Computed values

Formula  Symmetry  Functional  Remark  Result
Li6UO6  R-3m  r²SCAN  -  lowest Γ-point phonon frequency excluding acoustic modes (imaginary reported as negative) 46.01 cm⁻¹; one-third of the trace of the high-frequency dielectric tensor 3.038; static refractive index n(0) averaged over directions 1.743; optical anisotropy Δn (n_e − n_o) -0.065
trigonal Co₈NiPt  P3m1, #156  EAM (force field)  -  lowest Γ-point phonon frequency excluding acoustic modes (imaginary reported as negative) 36.05 cm⁻¹
orthorhombic HfSi₃C₄  Amm2, #38  GGA-PBEsol  -  lowest Γ-point phonon frequency excluding acoustic modes (imaginary reported as negative) 130.6 cm⁻¹
In4C3  R-3m  SevenNet-0 (machine-learned potential)  -  lowest Γ-point phonon frequency excluding acoustic modes (imaginary reported as negative) 57.45 cm⁻¹
orthorhombic Ce₂O₂Cl₅  Cmmm, #65  r²SCAN  -  lowest Γ-point phonon frequency excluding acoustic modes (imaginary reported as negative) 43.57 cm⁻¹
orthorhombic TiCo₆Si₅  Cmmm, #65  GGA-PBEsol  -  lowest Γ-point phonon frequency excluding acoustic modes (imaginary reported as negative) -102.2 cm⁻¹
rhombohedral Cu₃Pd₃C₂  R32, #155  PET-OMat-S (machine-learned potential)  -  lowest Γ-point phonon frequency excluding acoustic modes (imaginary reported as negative) 72.65 cm⁻¹
tetragonal VNb₅Sn₂  P4̄m2, #115  MACE-MPA-0 (machine-learned potential)  -  lowest Γ-point phonon frequency excluding acoustic modes (imaginary reported as negative) 79.21 cm⁻¹
CrAg3Te4  P-43m  MACE-MPA-0 (machine-learned potential)  -  lowest Γ-point phonon frequency excluding acoustic modes (imaginary reported as negative) 26.76 cm⁻¹
tetragonal CFN  I4mm, #107  rVV10  -  lowest Γ-point phonon frequency excluding acoustic modes (imaginary reported as negative) 135.7 cm⁻¹
K4Sn4As2BiSb  I4mm  GGA-PBEsol  -  lowest Γ-point phonon frequency excluding acoustic modes (imaginary reported as negative) -39.77 cm⁻¹
Co2Pt2Rh3  R3m  MACE-MPA-0 (machine-learned potential)  -  lowest Γ-point phonon frequency excluding acoustic modes (imaginary reported as negative) 46.34 cm⁻¹
monoclinic Sr₂V₃O₈  C2/m, #12  MACE-MPA-0 (machine-learned potential)  -  lowest Γ-point phonon frequency excluding acoustic modes (imaginary reported as negative) 106.5 cm⁻¹
tetragonal Zn₂SiTe₄  I4̄2m, #121  r²SCAN  -  lowest Γ-point phonon frequency excluding acoustic modes (imaginary reported as negative) 59.68 cm⁻¹
cubic HfMo₂  Fd3̄m, #227  rVV10+SOC  -  lowest Γ-point phonon frequency excluding acoustic modes (imaginary reported as negative) 138.2 cm⁻¹
monoclinic Mg₆Zn₄Se₂TeS₇  Pm, #6  PET-OMat-S (machine-learned potential)  -  lowest Γ-point phonon frequency excluding acoustic modes (imaginary reported as negative) 35.59 cm⁻¹
CoCuBi3  P63mc  MACE-MPA-0 (machine-learned potential)  -  lowest Γ-point phonon frequency excluding acoustic modes (imaginary reported as negative) 34.18 cm⁻¹
monoclinic Ag₂CuIn₂  C2/m, #12  PET-OMat-S (machine-learned potential)  -  lowest Γ-point phonon frequency excluding acoustic modes (imaginary reported as negative) 45.31 cm⁻¹
ScNi3B2  P6/mmm  PET-OMat-S (machine-learned potential)  -  lowest Γ-point phonon frequency excluding acoustic modes (imaginary reported as negative) 145.9 cm⁻¹
Pd4NiCoSn2  Pmmm  GGA-PBEsol  -  lowest Γ-point phonon frequency excluding acoustic modes (imaginary reported as negative) 96.20 cm⁻¹
TiCo2Sn  P4/mmm  r²SCAN  -  lowest Γ-point phonon frequency excluding acoustic modes (imaginary reported as negative) 134.9 cm⁻¹
Bi2InSe4Cl  C2/m  r²SCAN  doubtful: it relaxed to a cell whose proportions differ from the given one's by over 8%  lowest Γ-point phonon frequency excluding acoustic modes (imaginary reported as negative) 31.98 cm⁻¹
tetragonal Ta₃Mo₅  P4/mmm, #123  PET-OMAD-S (machine-learned potential)  -  lowest Γ-point phonon frequency excluding acoustic modes (imaginary reported as negative) 60.53 cm⁻¹
cubic FeCo₄Pt  F4̄3m, #216  MACE-MPA-0 (machine-learned potential)  -  lowest Γ-point phonon frequency excluding acoustic modes (imaginary reported as negative) 64.03 cm⁻¹
CuPtNi2Al2  Amm2  GGA-PBEsol  -  lowest Γ-point phonon frequency excluding acoustic modes (imaginary reported as negative) 117.8 cm⁻¹
monoclinic TaW₃C₂N₂  Cm, #8  PET-MAD-S 1.6 (machine-learned potential)  -  lowest Γ-point phonon frequency excluding acoustic modes (imaginary reported as negative) 130.6 cm⁻¹
rhombohedral Ag₈In₃Sb  R3m, #160  PET-MAD-S 1.6 (machine-learned potential)  -  lowest Γ-point phonon frequency excluding acoustic modes (imaginary reported as negative) -44.22 cm⁻¹
monoclinic LaYMn₂CSi₂  Cm, #8  PET-OMat-S (machine-learned potential)  -  lowest Γ-point phonon frequency excluding acoustic modes (imaginary reported as negative) 111.2 cm⁻¹
tetragonal LaZnAl₂Ga  I4mm, #107  PET-OMAD-S (machine-learned potential)  -  lowest Γ-point phonon frequency excluding acoustic modes (imaginary reported as negative) 81.35 cm⁻¹
TaW2C2  P63/mmc  PET-OMat-S (machine-learned potential)  -  lowest Γ-point phonon frequency excluding acoustic modes (imaginary reported as negative) -60.84 cm⁻¹
Zr2PtNiSi2  R3m  GGA-PBEsol  -  lowest Γ-point phonon frequency excluding acoustic modes (imaginary reported as negative) 108.3 cm⁻¹
rhombohedral LaYSbP  R3m, #160  PET-OMAD-S (machine-learned potential)  -  lowest Γ-point phonon frequency excluding acoustic modes (imaginary reported as negative) 96.07 cm⁻¹